Computed values

transition-state theory on r2SCAN+rVV10 (no better than guessing on published processes) predicts that the initial uptake of tetrakis(dimethylamido)molybdenum after the inhibitor aniline (100 Pa; a full layer wherever it stays) on bare W(110) versus amorphous Si3N4 with 4.3 NH2 and 4.3 NH per nm² (precursor at 10 Pa) (remark: this method missed its lab check on sticking probabilities; first steps on ideal surfaces, not a film's selectivity; one patch of a glass that a learned potential made; the reference surface relaxed to a lower form; the slab has a lower form; this approach missed its lab check on selectivity; uptake on W(110) may be too high) has a log10 of the uptake rate on W(110) over that on Si3N4 (150 °C) of 0.0, a log10 of the uptake rate on W(110) over that on Si3N4 (250 °C) of -0.7 and a log10 of the uptake rate on W(110) over that on Si3N4 (350 °C) of -1.1.